RPBE//r2SCAN+rVV10 gives the reaction Si3H8(g) → SiH(SiH3)2* + H* (dissociative adsorption) at neighbouring atoms of two dimers in one row (bare Si and bare Si) on clean Si(001)-2×1 (2.36 nm² cell) (remark: r2SCAN+rVV10 missed its lab check on barriers; a barrierless path may exist; a state with two lone dangling bonds may have a lower, spin-polarized form) an energy barrier measured from the adsorbed state of 0.22 eV, an energy of the transition state above the separated reactants of 0.37 eV, a reverse reaction barrier of 1.80 eV and a max(E$_{j}$ − E$_{i}$) over all states i and later states j of the reaction path of 0.37 eV.
RPBE//r2SCAN+rVV10 gives the reaction O-Hf(NEtMe)3* + H2S → O-Hf(NEtMe)2(SH)* + HNEtMe (co-reactant's ligand exchange; following O-H* + Hf(NEtMe)4 → O-Hf(NEtMe)3* + HNEtMe; the grafted Hf is bonded to one O and one OH of the surface) on α-cristobalite SiO$_{2}$(101) with 4.9 single Si-OH groups per nm² (cell cross-section 1.63 nm² parallel to the surface) (remark: r2SCAN+rVV10 missed its lab check on barriers; a lower path may exist; the saddle may be that of another motion) an energy barrier measured from the adsorbed state of 0.23 eV, an energy of the transition state above the separated reactants of 0.31 eV, a reverse barrier from the adsorbed products of 0.47 eV and an overall barrier height, largest energy difference between any state and a later, higher one, counting desorption of 0.50 eV.